Task: estimate the PET-MAD-S 1.6 (machine-learned potential) result for HgZn4S4Te [R3m].
Answer: single-crystal elastic constant C44 21.86 GPa, Poisson's ratio from the Hill-averaged bulk and shear moduli 0.320, vL (polycrystal) 4.298 km/s, aggregate shear-wave velocity VS 2.214 km/s and Debye temperature ΘD from the average sound velocity 261.4 K

Q: What does GGA-PBEsol give for Al4BSb5 [R3m]?
A: The density of electronic states g(E) within roughly 0.2 eV on either side of the Fermi level is 0.035 states/eV per atom.